DFT results

hafnium(IV) nitride(001) (C2/m, no. 12), 16.2 Å film; r2SCAN+rVV10; IP 5.45 eV
Cd4HgS4Te(010) (Imm2, no. 44), 8.5 Å film; r²SCAN; IP 5.52 eV